Computed values

When a nanosheet of indium monosulfide (two monolayers stacked with a 180° twist, sulfur above indium) is calculated with HSE06 hybrid DFT, the computed smallest direct gap is 2.339 eV. We ran DFT (PBEsol) on a sheet of SnSb2Se2Te2 and found that its computed smallest direct gap is 0.489 eV. When a nanosheet of cadmium(II) fluoride (two monolayers stacked with a 180° twist, fluorine above cadmium) is calculated with HSE06 hybrid DFT, the computed smallest direct gap is 5.310 eV. We ran DFT (PBE) on a nanosheet of tungsten disulphide (2L, θ = 180°, S-over-hollow registry) and found that its computed smallest direct gap is 1.960 eV. We ran HSE06 hybrid DFT on a nanosheet of Bi1 Ge1 Sb1 Se4 and found that its computed smallest direct gap is 0.670 eV. When a nanosheet of indium monotelluride (parallel bilayer, Te-on-Te stacking) is calculated with RPBE+D3(BJ), the computed smallest direct gap is 1.327 eV. When a nanosheet of Ga1 S1 Sb1 Se2 (two monolayers stacked with a 180° twist, selenium above sulfur) is calculated with r2SCAN+rVV10, the computed smallest direct gap is 1.242 eV. We ran HSE06 hybrid DFT on a nanosheet of molybdenum ditelluride (parallel-stacked bilayer with Te in the hollow position) and found that its computed smallest direct gap is 1.567 eV. We ran HSE06 hybrid DFT on a nanosheet of zirconium(IV) sulfide (two monolayers stacked with a 180° twist, sulfur above zirconium) and found that its computed smallest direct gap is 2.530 eV. When a nanosheet of thallous oxide is calculated with HSE06@PBE, the computed smallest direct gap is 1.477 eV. When a nanosheet of tin(IV) sulfide (parallel bilayer, S-on-S stacking) is calculated with r2SCAN meta-GGA, the computed smallest direct gap is 2.070 eV. When a nanosheet of cadmium(II) chloride (2L, θ = 180°, Cl aligned over a deeper Cl atom) is calculated with PBE+D3(BJ), the computed smallest direct gap is 3.765 eV.